Calculated properties

At the PBEsol level, monoclinic Ni5Pt3Ge3Si5 in Cm (at 6 GPa) shows a DOS within ~0.4 eV of EF of 0.297 states/eV per atom.

According to r2SCAN, monoclinic VPbO3 in P21/m has a K0 of 53 GPa.

According to optB88-vdW, rhombohedral La2SiBr2 in R-3m (remark: doubtful: the gap is so narrow that the bands may be inverted) has an orientationally averaged effective hole mass (harmonic average) of 0.741 m0.

According to CHGNet 0.3.0 (machine-learned potential), tetragonal NiIr3La2P4 in P-4m2 (under +2.4% shear between [110] and [001]) has an energy relative to the unstrained structure of 0.496 meV atom⁻¹ and a stress in shear of 0.533 GPa.

At the PBEsol level, monoclinic VMn2S4 in C2/m shows an a-axis length of 11.98 angstrom, a unit-cell parameter b of 3.209 angstrom, a c lattice constant of 5.846 angstrom, a density of 4.812 g/cm³, an average nearest-neighbor distance of 2.291 angstrom and a cell angle beta (conventional cell) of 117.4 degrees.

According to HSE06, a sheet of Sn4Se3Te (+1.5% biaxial strain in its plane) has a computed band-gap energy of 1.6 eV.

According to r2SCAN, triclinic CaGe2O5 ((010) biaxial strain, ε = +1%) has a computed lowest direct band-gap energy E_dir of 3.215 eV.

At the r2SCAN level, cubic Ru3Ge in Fm-3m shows a DOS within ~0.2 eV of EF of 0.927 states/eV per atom, a ⟨vF⟩ of 2.646 10⁵ m/s, a spin polarization ratio near the Fermi energy of 25.35 % and a largest on-site spin moment of 1.757 Bohr magnetons.

At the SevenNet-l3i5 (machine-learned potential) level, Sc4VP5 in Immm shows an E_form of -1.3 eV atom⁻¹.

At the rev-vdW-DF2 level, rhombohedral Sn2TiS3Se3 in R3 shows a mean atomic volume of 24 Å³ per atom.

According to PBEsol, tetragonal Fe3Ir4V in I4/mmm (remark: not the ground state; doubtful: it relaxed to a cell whose proportions differ from the given one's by over 8%; without LO-TO splitting) has a highest-frequency Γ mode without LO–TO splitting of 297 1/cm.

According to PBEsol, orthorhombic CZGS in Ama2 has an effective mass of electrons of 0.11 m0.

According to LDA, monoclinic C14H24N2NiO15P4 in C2/c (at 1 GPa) has a largest on-site spin moment of 1.518 Bohr magnetons.

According to r2SCAN, tetragonal NiPt5Mn4 in P4/mmm (at 1.5 GPa) has a mean atomic volume of 15 Å³ per atom.

At the PBEsol level, trigonal PbIn6Sr2 in P-3m1 shows a K0 of 40 GPa.

According to LDA+SOC, tetragonal InLi3 in I4/mmm (keeping the Pd3In lattice) has a DOS within ~0.2 eV of EF of 0.366 states/eV per atom and a ⟨vF⟩ of 8.270 10⁵ m/s.

At the PET-OMAD-S (machine-learned potential) level, orthorhombic Al3Ga4Sb2As5 in Imm2 shows an E_form of -0.3 eV atom⁻¹.

According to BLYP, tetragonal InMg4Se5 in I4/mmm (remark: doubtful: it includes the strain energy of another functional's geometry) has an E_form of -1.2 eV atom⁻¹.

At the r2SCAN level, trigonal NbTa2Ge3C6 in P3m1 shows an elastic tensor component C33 of 370.3 GPa, an elastic tensor component C44 of 46.04 GPa, a Poisson's ratio (Hill) of 0.307, a polycrystalline longitudinal sound velocity of 6.232 km s⁻¹, a vt (polycrystal) of 3.291 km s⁻¹ and a θD^el of 464.1 K.

According to r2SCAN, tetragonal CuPdTa4 in P4/mmm (remark: doubtful: the cell is unstable against strain in DFT) has an elastic tensor component C11 of 296.9 GPa, an elastic tensor component C12 of 169.0 GPa, an elastic tensor component C13 of 144.9 GPa, an elastic tensor component C33 of 310.4 GPa and an elastic tensor component C44 of 64.35 GPa.

At the PET-OMat-S (machine-learned potential) level, tetragonal CuMnSc2C in P4/mmm (remark: not the ground state) shows a mean atomic volume of 15 Å³ per atom.

At the GW (G0W0 from r2SCAN) level, a two-dimensional crystal of indium trichloride shows a computed band-gap energy of 7.4 eV.

According to HSE06, rhombohedral CuKRb2Cs2Sb2 in R-3m ((10-10) biaxial strain, ε = +1%) has a computed lowest direct band-gap energy E_dir of 1.384 eV, an energy relative to the unstrained structure of 0.712 meV atom⁻¹ and a direction-averaged in-plane stress σip (positive for tension) of 0.253 GPa.

At the r2SCAN+rVV10 level, triclinic C10H14FeN4O12 in P-1 shows a magnetic moment of 0.1 μ_B/atom.